Relaxed structures from a DFT study of an Al vacancy near the interface of SiO2 on the polar faces of Al0.25Ga0.75N

They can include metastable forms and reference structures, such as a clean host or a free molecule. Learned potentials proposed many of the starting structures, and made any amorphous part.

A periodic cell (Al19Ga59H6N75O73Si33, charge -3), relaxed in HSE06:
265
Lattice="11.4786 0 0 -0.4415 11.4701 0 0.8757 -0.6175 24.9292" pbc="T T T"
N 2.347 8.823 0.446
N 8.518 7.17 0.506
N 4.653 11.042 0.595
N 9.447 4.141 0.66
N 6.27 4.882 0.747
N 3.344 5.693 0.716
N 0.197 6.427 0.688
N 5.449 7.924 0.707
N 1.919 0.41 0.844
N 7.267 1.893 0.846
N 1.073 3.376 0.831
N 10.793 9.552 0.815
N 10.413 1.121 0.908
N 4.171 2.669 0.923
N 7.82 10.309 0.86
Ga 10.342 7.704 1.237
Ga 3.781 0.829 1.338
Ga 11.198 4.684 1.343
Ga 8.07 5.385 1.25
Ga 1.961 7.016 1.268
Ga 4.134 9.286 1.295
Al 1.092 10.055 1.273
Ga 6.822 0.079 1.367
Ga 9.053 2.379 1.407
Ga 2.83 3.946 1.422
Al 5.059 6.171 1.416
Ga 7.235 8.502 1.365
Al 9.534 10.841 1.437
Al 0.633 1.641 1.458
Ga 5.941 3.145 1.492
N 8.093 5.426 3.213
N 2.019 6.987 3.207
N 10.339 7.711 3.191
N 1.144 9.983 3.158
N 6.82 0.079 3.279
N 3.765 0.842 3.269
N 0.671 1.636 3.306
N 9.026 2.393 3.332
N 2.853 3.975 3.336
N 11.22 4.678 3.269
N 5.059 6.215 3.31
N 7.192 8.469 3.302
N 4.156 9.208 3.264
N 9.508 10.789 3.29
N 5.952 3.178 3.385
Ga 2 0.309 3.876
Ga 10.377 1.113 3.933
Ga 1.08 3.423 3.947
Ga 9.45 4.193 3.928
Al 6.381 4.942 3.899
Al 3.293 5.732 3.888
Ga 0.231 6.471 3.888
Ga 8.584 7.198 3.87
Al 2.41 8.743 3.919
Ga 10.848 9.494 3.875
Ga 7.716 10.287 3.895
Ga 7.255 1.851 3.97
Ga 4.167 2.63 3.96
Ga 4.612 11.005 4.009
Al 5.444 7.998 4.051
N 2.208 8.647 5.708
N 1.985 0.335 5.802
N 6.432 4.877 5.766
N 3.257 5.725 5.765
N 0.238 6.386 5.839
N 8.669 7.189 5.792
N 10.795 9.519 5.804
N 7.707 10.332 5.823
N 4.712 11.214 5.849
N 10.386 1.114 5.858
N 7.301 1.849 5.886
N 4.15 2.679 5.882
N 1.043 3.423 5.868
N 9.511 4.2 5.86
N 5.598 7.892 5.958
Al 6.819 0.093 6.444
Ga 5.063 6.091 6.376
Al 1.981 6.995 6.395
Ga 10.418 7.724 6.441
Ga 7.379 8.504 6.362
Ga 1.147 9.995 6.417
Ga 9.492 10.785 6.446
Ga 3.765 0.817 6.453
Ga 0.689 1.601 6.468
Ga 9.053 2.399 6.453
Ga 5.959 3.13 6.477
Ga 2.819 3.956 6.457
Al 11.24 4.673 6.461
Ga 8.144 5.447 6.5
Al 5.448 8.049 8.104
N 6.858 0.128 8.337
N 11.244 4.658 8.345
N 5.106 6.197 8.349
N 1.996 6.963 8.31
N 7.264 8.496 8.308
N 3.702 0.904 8.413
N 0.712 1.575 8.409
N 9.044 2.398 8.369
N 5.923 3.222 8.43
N 2.855 3.932 8.39
N 10.352 7.749 8.386
N 1.129 10.097 8.388
N 9.501 10.77 8.386
N 8.088 5.444 8.451
N 4.272 9.222 8.849
Ga 10.374 1.117 8.946
Al 4.162 2.682 8.918
Ga 0.203 6.457 8.944
Ga 2.418 8.765 8.9
Ga 4.643 11.103 8.915
Ga 7.274 1.913 9.015
Ga 1.093 3.381 9.049
Ga 9.472 4.174 9.021
Ga 3.354 5.713 9.015
Ga 10.865 9.517 9.032
Ga 7.691 10.261 8.957
Al 2.006 0.349 9.054
Al 6.356 4.977 9.112
Ga 8.554 7.253 9.078
N 4.131 2.708 10.756
Al 4.309 9.173 10.825
N 10.356 1.125 10.854
N 9.496 4.102 10.933
N 0.263 6.477 10.87
N 2.455 8.706 10.909
N 7.746 10.265 10.884
N 4.64 11.063 10.932
N 2.025 0.364 11.008
N 7.319 1.91 10.961
N 1.041 3.291 10.999
N 3.288 5.721 10.995
N 8.626 7.235 11.014
N 10.912 9.555 11.018
N 6.361 4.914 11.081
Al 1.986 6.979 11.203
Ga 9.511 10.795 11.304
Ga 3.846 0.945 11.411
N 5.527 7.993 11.402
Ga 6.856 0.096 11.506
Ga 5.868 3.07 11.543
Ga 11.265 4.676 11.521
Al 0.595 1.509 11.591
Al 9.071 2.361 11.555
Ga 2.819 3.896 11.62
Ga 8.203 5.412 11.618
Ga 10.41 7.738 11.697
Ga 7.29 8.51 11.731
Ga 1.254 10.013 11.711
Ga 5.051 6.243 11.849
O 5.091 2.038 13.023
O 11.666 0.922 13.194
H 2.826 3.83 13.151
H 10.596 7.827 13.217
O 7.004 -0.042 13.278
O 9.324 2.119 13.25
O 11.364 5.13 13.277
O 8.67 5.268 13.367
O 7.7 8.965 13.473
O 1.764 9.752 13.462
O 4.911 5.958 13.693
Si 10.271 1.066 14.017
Si 7.495 10.423 14.099
O 9.029 11.095 14.125
Si 10.052 5.268 14.175
Si 5.164 2.324 14.616
O 3.24 7.777 14.554
Si 2.706 9.308 14.668
O 4.032 10.251 14.735
O 6.352 3.445 14.778
Si 4.057 6.433 14.956
O 3.706 2.823 15.134
O 10.041 6.589 15.164
O 10.113 4.075 15.267
O 2.893 5.336 15.316
O 5.525 1.051 15.536
O 10.655 1.54 15.523
O 6.646 10.359 15.513
O 1.118 3.327 15.735
Si 5.132 10.915 15.718
Si 2.654 3.828 15.83
O 7.679 5.645 15.881
Si 11.035 3.025 16.033
Si 7.059 4.131 16.052
O 1.929 9.412 16.089
Si 8.891 6.695 16.267
O 4.943 6.654 16.365
O 8.577 8.284 16.529
O 8.077 3.077 16.733
O 10.883 9.638 16.672
O 5.863 4.329 17.133
O 4.649 10.557 17.234
Si 0.887 9.346 17.284
Si 9.417 9.418 17.328
O 2.95 3.807 17.405
O 10.557 3.103 17.605
O 8.553 10.773 17.559
Si 5.505 5.815 17.658
O 9.384 6.191 17.733
O 0.93 7.891 18.035
Si 8.994 2.999 18.065
O 1.289 10.506 18.366
O 6.84 6.313 18.498
O 8.75 1.604 18.827
Si 3.085 4.602 18.775
O 4.332 5.641 18.756
O 9.8 8.972 18.846
Si 4.794 10.994 18.773
Si 8.36 0.046 18.87
Si 8.348 5.798 18.911
O 6.783 -0.123 19.001
O 4.39 0.891 19.038
O 8.498 4.186 19.072
O 1.77 5.507 19.054
Si 1.313 7.028 19.357
O 4.328 9.751 19.732
O 3.333 3.405 19.821
Si 1.588 -0.392 19.876
O 2.065 1.143 20.066
Si 3.551 1.827 20.072
O 2.555 7.782 20.057
Si 9.839 9.877 20.193
O 8.537 10.816 20.201
O 8.835 6.502 20.277
O 11.086 10.896 20.309
O 11.513 6.871 20.352
Si 3.217 9.095 20.725
O 2.058 10.212 20.884
Si 10.097 7.132 21.072
O 9.911 8.725 21.304
O 4.404 1.854 21.437
O 5.841 -0.283 22.095
O 3.674 8.651 22.221
Si 5.288 1.137 22.564
O 10.051 6.463 22.566
O 5.395 4.206 23.204
O 11.492 4.308 23.248
O 1.625 7.292 23.239
O 6.164 8.62 23.169
O 6.466 1.941 23.329
O 10.283 1.92 23.339
O 2.803 4.682 23.344
O 8.806 4.066 23.373
O 7.409 6.244 23.428
O 1.584 0.833 23.465
O 8.227 -0.58 23.583
O 4.697 6.609 23.555
O 8.731 8.327 23.594
Si 2.767 8.356 23.565
O 10.349 10.337 23.613
Ga 6.039 10.354 23.56
O 4.154 0.654 23.688
Ga 7.045 3.712 23.737
Ga 1.242 5.556 23.685
Si 8.953 6.748 23.721
O 2.072 9.84 23.677
Si 10.25 3.456 23.781
Ga 11.321 0.575 23.876
Si 4.249 5.065 23.859
Si 6.166 7.233 23.875
Si 2.761 -0.072 24.028
Si 8.887 9.848 24.032
H 1.978 2.74 24.738
H 11.612 9.027 24.727
H 8.109 1.236 24.754
H 5.132 2.077 24.841

A periodic cell (Al19Ga59H6N75O73Si33, charge -3), relaxed in HSE06:
265
Lattice="11.4786 0 0 -0.4415 11.4701 0 0.8757 -0.6175 24.9292" pbc="T T T"
N 2.339 8.836 0.447
N 8.523 7.177 0.489
N 4.66 11.061 0.588
N 9.443 4.152 0.66
N 6.273 4.889 0.725
N 3.332 5.71 0.711
N 0.2 6.44 0.7
N 5.45 7.935 0.687
N 1.072 3.388 0.837
N 10.797 9.565 0.835
N 7.822 10.331 0.85
N 1.925 0.414 0.866
N 10.413 1.132 0.913
N 7.266 1.903 0.854
N 4.172 2.683 0.933
Ga 10.336 7.713 1.241
Ga 4.131 9.3 1.246
Ga 3.788 0.843 1.343
Ga 11.193 4.694 1.346
Ga 8.067 5.398 1.251
Ga 1.96 7.03 1.283
Ga 7.25 8.515 1.326
Al 1.095 10.061 1.298
Ga 6.826 0.09 1.371
Ga 9.053 2.393 1.41
Ga 2.828 3.963 1.425
Al 5.057 6.172 1.383
Al 9.531 10.855 1.442
Al 0.632 1.654 1.463
Ga 5.945 3.167 1.493
N 8.086 5.441 3.209
N 2.02 7.02 3.243
N 10.325 7.72 3.193
N 7.202 8.482 3.249
N 4.154 9.23 3.218
N 1.153 9.98 3.199
N 6.811 0.092 3.296
N 3.777 0.854 3.291
N 0.671 1.648 3.311
N 9.024 2.406 3.334
N 2.854 3.997 3.339
N 11.217 4.691 3.272
N 5.055 6.221 3.264
N 9.499 10.798 3.294
N 5.954 3.206 3.385
Ga 1.995 0.33 3.885
Ga 10.372 1.123 3.944
Ga 9.44 4.212 3.937
Al 6.373 4.975 3.919
Al 3.309 5.749 3.914
Ga 0.213 6.482 3.89
Ga 8.564 7.213 3.89
Al 5.466 7.99 3.907
Al 2.442 8.761 3.915
Ga 10.826 9.498 3.876
Ga 7.711 10.278 3.916
Ga 7.256 1.882 3.971
Ga 4.173 2.666 3.96
Ga 1.08 3.44 3.958
Ga 4.62 11.011 3.961
N 1.986 0.346 5.806
N 6.403 4.963 5.776
N 3.27 5.758 5.776
N 0.243 6.448 5.835
N 8.595 7.222 5.8
N 5.46 8.035 5.789
N 2.469 8.745 5.822
N 10.822 9.508 5.801
N 7.684 10.326 5.826
N 10.375 1.114 5.858
N 7.25 1.853 5.881
N 4.169 2.669 5.875
N 1.05 3.446 5.869
N 9.506 4.214 5.862
N 4.651 11.008 5.904
Al 1.991 6.981 6.429
Al 6.841 0.093 6.464
Ga 3.742 0.86 6.477
Ga 0.672 1.628 6.484
Ga 9.037 2.403 6.464
Ga 5.958 3.208 6.512
Ga 2.836 3.984 6.485
Al 11.243 4.699 6.471
Ga 8.129 5.468 6.529
Ga 5.072 6.237 6.544
Ga 10.348 7.731 6.479
Ga 7.245 8.498 6.513
Ga 1.108 10.034 6.454
Ga 9.474 10.775 6.47
Al 4.221 9.239 6.597
N 6.859 0.126 8.329
N 11.245 4.661 8.346
N 1.99 6.964 8.31
N 7.417 8.526 8.339
N 3.685 0.955 8.402
N 0.708 1.585 8.41
N 9.049 2.397 8.369
N 5.948 3.176 8.445
N 2.824 3.92 8.4
N 5.077 5.997 8.375
N 10.383 7.734 8.4
N 1.074 10.122 8.387
N 9.512 10.803 8.39
N 8.102 5.428 8.465
N 4.123 9.367 8.482
Al 4.167 2.718 8.931
Ga 2.36 8.779 8.895
Ga 4.631 11.16 8.912
Ga 10.38 1.122 8.957
Ga 7.286 1.895 9.027
Ga 9.474 4.176 9.03
Ga 3.382 5.709 9.031
Ga 0.211 6.452 8.961
Ga 10.825 9.514 9.04
Ga 7.696 10.231 8.969
Al 1.999 0.365 9.059
Ga 1.088 3.382 9.061
Al 6.355 4.962 9.125
Ga 8.539 7.258 9.096
Al 4.36 9.129 10.667
N 4.145 2.696 10.766
N 2.502 8.701 10.845
N 10.372 1.122 10.863
N 9.511 4.09 10.942
N 0.283 6.475 10.886
N 7.77 10.266 10.902
N 4.658 11.025 10.875
N 2.044 0.358 11.008
N 7.33 1.889 10.973
N 1.049 3.281 11.01
N 3.289 5.706 11.021
N 8.643 7.216 11.04
N 10.929 9.547 11.021
N 6.378 4.895 11.106
Al 2.01 6.977 11.197
Ga 9.529 10.792 11.319
Ga 3.874 0.927 11.412
N 5.52 8.001 11.401
Ga 6.87 0.069 11.505
Ga 5.883 3.059 11.55
Ga 11.278 4.672 11.531
Al 0.606 1.501 11.604
Al 9.082 2.352 11.565
Ga 2.827 3.886 11.634
Ga 8.212 5.4 11.633
Ga 10.417 7.731 11.713
Ga 7.292 8.497 11.711
Ga 1.282 9.999 11.682
Ga 5.063 6.242 11.829
O 5.087 1.983 13.02
O 11.666 0.893 13.2
H 2.829 3.783 13.164
H 10.625 7.828 13.231
O 6.978 -0.078 13.281
O 9.328 2.102 13.261
O 11.376 5.11 13.291
O 8.679 5.227 13.382
O 1.782 9.697 13.427
O 7.696 8.937 13.468
O 4.926 5.953 13.684
Si 10.269 1.04 14.022
Si 7.484 10.392 14.093
O 9.017 11.076 14.126
Si 10.062 5.243 14.184
Si 5.165 2.283 14.611
O 3.236 7.748 14.572
Si 2.71 9.279 14.652
O 4.027 10.23 14.733
O 6.348 3.412 14.773
Si 4.069 6.407 14.948
O 3.709 2.78 15.137
O 10.043 6.569 15.168
O 10.127 4.057 15.284
O 2.913 5.301 15.308
O 5.534 1.022 15.544
O 10.658 1.512 15.529
O 6.642 10.324 15.515
O 1.127 3.294 15.738
Si 5.131 10.885 15.716
Si 2.663 3.796 15.823
O 7.676 5.619 15.882
Si 11.043 2.996 16.038
Si 7.058 4.103 16.044
O 1.912 9.408 16.063
Si 8.887 6.672 16.262
O 4.95 6.629 16.363
O 8.568 8.26 16.526
O 8.08 3.055 16.73
O 10.872 9.623 16.667
O 5.865 4.302 17.13
O 4.641 10.535 17.234
Si 0.882 9.337 17.265
Si 9.407 9.397 17.319
O 2.956 3.783 17.402
O 10.563 3.072 17.611
O 8.544 10.753 17.556
Si 5.509 5.789 17.652
O 9.384 6.173 17.73
O 0.936 7.886 18.024
Si 8.997 2.978 18.061
O 1.285 10.498 18.349
O 6.841 6.288 18.499
O 8.746 1.585 18.827
Si 3.085 4.587 18.765
O 4.336 5.619 18.753
O 9.792 8.952 18.839
Si 4.787 10.982 18.769
Si 8.352 0.028 18.864
Si 8.35 5.776 18.906
O 6.775 -0.134 19
O 4.385 0.88 19.043
O 1.772 5.497 19.038
O 8.503 4.165 19.071
Si 1.316 7.018 19.342
O 4.32 9.744 19.737
O 3.321 3.395 19.822
Si 1.577 -0.403 19.858
O 2.054 1.13 20.06
Si 3.538 1.817 20.068
O 2.555 7.766 20.056
Si 9.832 9.863 20.179
O 8.525 10.796 20.197
O 8.837 6.484 20.273
O 11.516 6.862 20.339
O 11.074 10.889 20.29
Si 3.205 9.087 20.718
O 2.037 10.196 20.873
Si 10.1 7.124 21.055
O 9.911 8.716 21.297
O 4.38 1.849 21.444
O 5.835 -0.273 22.089
O 3.655 8.657 22.224
Si 5.278 1.143 22.563
O 10.057 6.467 22.557
O 5.387 4.21 23.209
O 6.161 8.636 23.161
O 6.459 1.947 23.327
O 10.283 1.927 23.344
O 11.492 4.317 23.258
O 2.795 4.702 23.335
O 1.6 7.311 23.252
O 8.806 4.07 23.362
O 7.412 6.258 23.408
O 1.592 0.857 23.494
O 4.699 6.618 23.543
Ga 6.051 10.373 23.546
O 8.238 -0.565 23.568
O 8.735 8.339 23.594
Si 2.746 8.373 23.564
O 10.363 10.347 23.611
O 4.16 0.655 23.704
Ga 7.044 3.715 23.722
Ga 1.235 5.571 23.69
Si 8.959 6.757 23.704
O 2.059 9.858 23.684
Si 10.247 3.465 23.781
Ga 11.324 0.586 23.879
Si 4.241 5.079 23.85
Si 6.169 7.243 23.853
Si 2.763 -0.062 24.044
Si 8.896 9.863 24.02
H 1.974 2.751 24.744
H 11.627 9.045 24.746
H 8.109 1.245 24.762
H 5.133 2.086 24.85

A periodic cell (Al19Ga59H6N75O73Si33, net moment 3 μB), relaxed in HSE06:
265
Lattice="11.4786 0 0 -0.4415 11.4701 0 0.8757 -0.6175 24.9292" pbc="T T T"
N 8.524 7.172 0.505
N 2.346 8.831 0.465
N 4.662 11.061 0.602
N 9.447 4.152 0.683
N 6.274 4.891 0.75
N 3.333 5.713 0.735
N 0.202 6.44 0.716
N 5.453 7.934 0.707
N 1.075 3.391 0.848
N 10.801 9.56 0.85
N 1.932 0.415 0.881
N 10.416 1.131 0.928
N 7.267 1.902 0.872
N 4.174 2.684 0.95
N 7.822 10.324 0.875
Ga 8.069 5.396 1.245
Ga 10.336 7.71 1.23
Ga 4.132 9.302 1.235
Ga 3.791 0.842 1.331
Ga 11.197 4.695 1.34
Ga 1.961 7.034 1.277
Ga 7.253 8.511 1.319
Al 1.101 10.062 1.284
Ga 6.827 0.086 1.361
Ga 9.058 2.39 1.403
Ga 2.829 3.965 1.421
Al 5.059 6.173 1.383
Al 9.537 10.855 1.433
Al 0.636 1.654 1.453
Ga 5.948 3.166 1.491
N 8.091 5.447 3.229
N 10.328 7.725 3.206
N 4.157 9.234 3.238
N 1.159 9.984 3.208
N 6.815 0.095 3.311
N 3.782 0.855 3.304
N 0.677 1.652 3.316
N 9.028 2.41 3.345
N 11.222 4.695 3.285
N 5.057 6.228 3.288
N 2.022 7.027 3.264
N 7.205 8.485 3.271
N 9.505 10.801 3.304
N 5.958 3.209 3.4
N 2.855 3.999 3.352
Ga 1.996 0.333 3.868
Ga 10.379 1.13 3.921
Ga 4.173 2.665 3.938
Ga 1.08 3.441 3.942
Ga 9.447 4.213 3.921
Al 6.379 4.976 3.897
Al 3.303 5.752 3.892
Ga 0.215 6.487 3.87
Ga 8.574 7.216 3.873
Al 5.465 8.001 3.879
Al 2.443 8.77 3.908
Ga 10.836 9.503 3.855
Ga 7.72 10.288 3.887
Ga 4.622 11.016 3.949
Ga 7.263 1.884 3.954
N 1.986 0.352 5.809
N 6.399 4.974 5.786
N 3.277 5.763 5.786
N 0.247 6.46 5.843
N 8.599 7.239 5.821
N 5.463 8.043 5.817
N 2.479 8.756 5.848
N 10.832 9.516 5.802
N 7.693 10.328 5.835
N 10.38 1.123 5.856
N 7.256 1.858 5.885
N 4.172 2.673 5.875
N 1.05 3.453 5.873
N 9.506 4.225 5.869
N 4.655 11.006 5.926
Al 6.844 0.104 6.446
Ga 9.047 2.409 6.444
Ga 2.831 3.974 6.448
Ga 5.065 6.238 6.421
Al 1.986 6.994 6.409
Ga 7.253 8.518 6.401
Ga 1.107 10.05 6.448
Ga 9.497 10.791 6.434
Ga 3.739 0.866 6.452
Ga 0.675 1.633 6.471
Ga 5.959 3.196 6.469
Al 11.247 4.71 6.454
Ga 8.141 5.469 6.505
Ga 10.372 7.748 6.457
Al 4.208 9.259 6.59
N 6.866 0.146 8.331
N 11.256 4.686 8.342
N 1.989 6.978 8.307
N 7.509 8.563 8.315
N 3.693 0.958 8.391
N 0.713 1.593 8.413
N 9.054 2.403 8.363
N 5.934 3.225 8.425
N 2.849 3.944 8.385
N 5.067 5.952 8.356
N 10.371 7.774 8.407
N 1.082 10.132 8.403
N 9.514 10.794 8.37
N 8.108 5.443 8.467
N 4.172 9.331 8.542
Al 4.165 2.715 8.924
Ga 2.337 8.783 8.902
Ga 4.637 11.198 8.906
Ga 10.384 1.122 8.966
Ga 7.294 1.929 9.01
Ga 1.087 3.393 9.046
Ga 9.502 4.169 9.017
Ga 3.286 5.706 9.048
Ga 0.208 6.47 8.968
Ga 7.742 10.35 9.001
Al 2.011 0.382 9.069
Ga 8.636 7.201 9.12
Ga 10.831 9.556 9.094
Al 6.432 4.909 9.165
Al 4.29 9.218 10.604
N 4.15 2.718 10.753
N 10.367 1.125 10.865
N 9.515 4.111 10.925
N 0.285 6.506 10.894
N 2.499 8.721 10.865
N 7.786 10.287 10.909
N 4.658 11.049 10.874
N 2.064 0.384 11.014
N 7.327 1.917 10.955
N 1.054 3.31 10.994
N 3.287 5.739 11.012
N 8.648 7.22 11.039
N 6.384 4.91 11.108
N 10.917 9.581 11.07
Al 2.001 7.009 11.261
N 5.542 7.989 11.322
Ga 6.869 0.102 11.491
Ga 3.882 0.963 11.478
Al 9.09 2.372 11.547
Ga 11.278 4.687 11.542
Ga 9.533 10.835 11.531
Al 0.614 1.527 11.579
Ga 5.874 3.047 11.569
Ga 2.821 3.882 11.631
Ga 8.234 5.395 11.66
Ga 10.448 7.754 11.749
Ga 7.399 8.537 11.701
Ga 1.276 10.046 11.726
Ga 5.032 6.141 11.865
O 5.048 1.953 13
O 11.69 0.921 13.171
O 9.326 2.127 13.237
H 2.887 3.844 13.154
O 6.946 -0.058 13.257
O 11.375 5.146 13.283
H 10.551 7.841 13.275
O 8.684 5.225 13.384
O 1.807 9.732 13.44
O 7.575 8.919 13.464
O 4.945 6.024 13.677
O 9.044 11.044 13.809
Si 10.283 1.064 13.969
Si 7.451 10.408 14.053
Si 10.066 5.231 14.203
O 3.193 7.727 14.519
Si 5.136 2.267 14.615
O 6.319 3.401 14.734
Si 2.715 9.275 14.679
O 4.08 10.166 14.737
Si 4.037 6.407 14.959
O 3.672 2.754 15.102
O 10.128 4.001 15.238
O 2.906 5.261 15.237
O 10.042 6.545 15.181
O 5.514 1.003 15.524
O 10.612 1.456 15.497
O 6.692 10.381 15.499
O 1.106 3.24 15.709
Si 5.144 10.873 15.737
Si 2.634 3.771 15.813
O 7.67 5.605 15.852
Si 11.023 2.945 16.03
Si 7.037 4.094 16.023
O 1.922 9.399 16.076
Si 8.875 6.655 16.276
O 4.915 6.627 16.35
O 8.572 8.247 16.519
O 8.055 3.041 16.701
O 10.876 9.596 16.663
O 5.827 4.3 17.082
O 4.664 10.515 17.239
Si 0.882 9.319 17.285
Si 9.416 9.372 17.336
O 2.93 3.796 17.379
O 10.531 3.03 17.585
Si 5.487 5.777 17.647
O 8.551 10.727 17.556
O 9.369 6.146 17.733
Si 8.963 2.953 18.047
O 0.944 7.862 18.024
O 1.28 10.481 18.36
O 6.827 6.267 18.474
O 4.315 5.608 18.739
O 8.716 1.562 18.807
Si 3.067 4.572 18.764
Si 4.791 10.953 18.79
Si 8.352 0.001 18.869
Si 8.33 5.752 18.91
O 9.805 8.929 18.851
O 6.78 -0.18 19.009
O 1.753 5.474 19.046
O 4.39 0.849 19.055
O 8.474 4.139 19.053
Si 1.305 6.996 19.353
O 4.319 9.706 19.735
O 3.324 3.368 19.795
Si 1.579 -0.421 19.875
O 2.056 1.111 20.071
Si 3.54 1.797 20.072
O 2.544 7.738 20.074
Si 9.834 9.844 20.194
O 8.535 10.785 20.201
O 8.818 6.457 20.276
O 11.498 6.849 20.341
O 11.08 10.86 20.316
Si 3.201 9.061 20.722
O 2.046 10.18 20.886
Si 10.082 7.105 21.055
O 9.883 8.694 21.311
O 4.376 1.853 21.453
O 5.84 -0.264 22.086
O 3.66 8.644 22.233
Si 5.28 1.15 22.566
O 10.049 6.449 22.562
O 5.387 4.209 23.232
O 6.159 8.636 23.184
O 6.459 1.947 23.349
O 11.499 4.304 23.283
O 1.596 7.31 23.277
O 10.262 1.918 23.379
O 8.809 4.086 23.401
O 2.792 4.691 23.366
O 7.404 6.246 23.427
O 1.593 0.857 23.52
Ga 6.054 10.377 23.533
O 8.24 -0.566 23.602
O 4.691 6.62 23.569
O 8.727 8.324 23.626
Si 2.752 8.365 23.565
O 10.368 10.331 23.649
O 4.17 0.65 23.719
Ga 7.045 3.713 23.719
Ga 1.234 5.568 23.688
Si 8.955 6.739 23.707
O 2.068 9.85 23.714
Si 10.248 3.461 23.796
Ga 11.323 0.578 23.875
Si 4.239 5.078 23.863
Si 6.166 7.239 23.862
Si 2.771 -0.064 24.049
Si 8.896 9.851 24.034
H 8.11 1.245 24.777
H 1.979 2.757 24.754
H 11.629 9.04 24.76
H 5.139 2.088 24.865
